First-principles data

| Crystal | Symmetry | Method | Result |
|---|---|---|---|
| D019 AlTi3(0001) surface | - | RPBE | H adsorption energy (RPBE) -1.10 eV; *OH adsorption energy ΔE from RPBE -2.29 eV; RPBE adsorption energy difference ΔE_H − ΔE_OH 1.19 eV |
| GeNi2Zr(0001) surface | P63/mmc, no. 194 | RPBE | H adsorption energy (RPBE) -0.79 eV; S adsorption energy (RPBE) -3.64 eV; RPBE adsorption energy difference E_ads(H) − E_ads(S) 2.85 eV |
| Al2Cr3Mn(001) surface | P4mm, no. 99 | RPBE | H adsorption energy (RPBE) -0.27 eV |
| BaPt5(10-10) surface | P6/mmm, no. 191 | RPBE | H adsorption energy (RPBE) -0.52 eV; *CO adsorption energy ΔE from RPBE -2.15 eV; RPBE adsorption energy difference ΔE_H − ΔE_CO 1.63 eV |